Stillinger-Weber (force field) predicts that CdZn3Se3Te (Pmm2) (-1.2% uniaxial strain along [010]) has a volume per atom of 25 Å³ per atom.

PBEsol+D3(BJ) predicts that InGa4P2As3 (R3m) (+1.2% biaxial strain in the (0001) plane) has a calculated energy gap of 0.4 eV.

PBEsol gives ScHf3N2S2 (P3m1) a bulk resistivity at room temperature of 28 uOhm cm.

HSE06 predicts that TaRu3Al2 (P4/mmm) (on the lattice of TaRu3In2) has a calculated energy gap of 0.0 eV.

MACE-MPA-0 (machine-learned potential) predicts that Zr2Ni2Sn (Cmmm) has an isotropic shear modulus μ (Hill approximation) of 50.98 GPa, a Hill-averaged Young's modulus of 132.8 GPa, a ν_VRH of 0.303, a longitudinal sound speed in the polycrystalline material of 4.789 km/s, a S-wave velocity of the polycrystalline material of 2.547 km/s and a Debye temperature derived from elastic moduli of 325.2 K.

LAK predicts that Pb4Ir2Pt2C3N (Fmmm) has a N(E) within ~0.4 eV of E_F of 0.357 states/eV per atom.

HSE06 predicts that Fe2AlSi (P4/mmm) (-2.4% biaxial strain in the (100) plane) has a volume per atom of 10 Å³ per atom.

N12-SX predicts that Ba2AlNbO6 (Fm-3m) (remark: doubtful) has a direction-averaged hole mass m_h (harmonic mean) of 1.258 m₀.

HSE06 gives CdRuPdIn (F-43m) an E_f of -0.2 eV/atom.

PBEsol predicts that CsRbO2Cl (Cm) has a volume per atom of 28 Å³ per atom.

HSE06+D3(BJ) predicts that In2Ga2S3Te (P3m1) has an electron effective mass m* of 0.19 m₀.

r2SCAN predicts that PtSi4C4Sn (P3m1) (+0.5% biaxial strain in the (11-20) plane) has a lowest Γ-point phonon frequency excluding acoustic modes (imaginary reported as negative) of 53.75 cm^-1.